First-principles data

Zr3RhN, (110) film, about 9 Å thick (on the ordered crystal's own axes)
functional: hybrid DFT (HSE06)
remark: doubtful: this k-mesh is coarse for a metal
work function: 3.3 eV

monoclinic IrSiTe(0 0 1) surface (P21/c), 11.6 Å thick film
functional: LAK
work function: 4.6 eV